Computed values

## intermetallic Rh5Fe [P4/mmm], under an applied pressure of 10 GPa
r²SCAN results
remark: not the ground state
total magnetic moment per atom: 0.51 Bohr magnetons per atom

## intermetallic Co5Pd2 [C2/m], in the Co5Ni2 lattice
PBEsol results
total magnetic moment per atom: 1.25 Bohr magnetons per atom

## barium manganese vanadium oxide (Ba2MnVO6) [Fm-3m], under an applied pressure of 10 GPa
r²SCAN-L results
remark: doubtful
total magnetic moment per atom: 0.20 Bohr magnetons per atom

## Ta4MoFe3 [I4/mmm]
PBEsol results
total magnetic moment per atom: 0.22 Bohr magnetons per atom

## sodium lithium iron hydride (Na2LiFeH6) [P-3m1], up-up-down spin configuration
vdW-DF-cx results
total magnetic moment per atom: 0.03 Bohr magnetons per atom

## francium cesium manganese fluoride (FrCsMnF5) [Pmmm], in the FrRbMnF5 lattice
PBEsol results
total magnetic moment per atom: 0.00 Bohr magnetons per atom

## EuCu2Si2 [I4/mmm]
rMS-RPBEl results
total magnetic moment per atom: 1.35 Bohr magnetons per atom

## Nb3S4Se4Ti [P3m1], under an applied pressure of 3 GPa
HSE06+D3(BJ) results
total magnetic moment per atom: 0.22 Bohr magnetons per atom

## barium cobalt vanadium oxide (Ba3CoV2O9) [P-3m1], in the Ba3CoNb2O9 lattice
PBEsol results
total magnetic moment per atom: 0.20 Bohr magnetons per atom

## intermetallic Co4NiCu [P-6]
PBEsol results
total magnetic moment per atom: 1.19 Bohr magnetons per atom

## intermetallic TiCo4Pt [F-43m]
r²SCAN+rVV10 results
remark: doubtful
total magnetic moment per atom: 1.07 Bohr magnetons per atom

## Ru5Al2In [Cmmm]
PBEsol results
total magnetic moment per atom: 0.25 Bohr magnetons per atom